DFT results

gas-phase reaction H2O + Si(OH)3(Si(OH)3) → SiH(OH)3 + Si(OH)4, second reactant: a molecular model of an oxygen vacancy, which is an Si-Si bond; surface modeled: silica / CCSD(T)//ωB97X-D3(BJ) (remark: not checked against measurements) / reaction enthalpy ΔH_r (298 K): -140.9 kJ mol⁻¹
insertion reaction BCl3 + SiF2 → BCl2SiClF2 in the gas phase / r2SCAN-D4//ωB97X-D3(BJ) / reaction enthalpy ΔH_r (298 K): -159.3 kJ mol⁻¹
gas-phase reaction Al(dmap)Cl2 → Al(dmap)Cl + Cl, dmap: 1-dimethylamino-2-propoxide / r2SCAN+rVV10//PBE0-D3(BJ) (remark: not checked against measurements) / heat of reaction, ΔH, at 298 K: 517.2 kJ mol⁻¹
gas-phase reaction TiCp(NMe2)3 + HF → TiCpF(NMe2)2 + HNMe2 / r2SCAN-D4//PBE0-D3(BJ) (remark: not checked against measurements) / ΔrH(298 K): -117.4 kJ mol⁻¹
gas-phase reaction Ti(OiPr)4 + H2O → Ti(OH)(OiPr)3 + iPrOH / ωB97M(2)//PBE0-D3(BJ) (remark: not checked against measurements) / ΔrH(298 K): 18.5 kJ mol⁻¹
gas-phase reaction B(OEt)3 + HF → BF(OEt)2 + EtOH / ωB97M(2)//PBE0-D3(BJ) (remark: not checked against measurements) / ΔrH(298 K): -9.7 kJ mol⁻¹
gas-phase reaction As(OtBu)3 + NH3 → As(NH2)(OtBu)2 + tBuOH / r2SCAN-D4//PBE0-D3(BJ) (remark: not checked against measurements) / ΔrH(298 K): 26.6 kJ mol⁻¹
gas-phase reaction Al(CH3)3 + SiF(OH)(OSiH3)2 → Al(OSiF(OSiH3)2)(CH3)2 + CH4, second reactant: a molecular model of a silanol beside a fluoride; surface modeled: silica / CCSD(T)//ωB97X-D3(BJ) (remark: not checked against measurements; the new group bends back onto the metal, which a surface may not allow) / reaction enthalpy ΔH_r (298 K): -178.8 kJ mol⁻¹